* TiCu (space group No. 51): v2-sregTM electronic density of states near the Fermi level (within about 0.2 eV) 0.967 states/eV per atom, average Fermi velocity 3.040 10⁵ m/s, spin polarisation in the vicinity of the Fermi level 0.39 %, largest single-site spin moment (m_max) 0.250 μB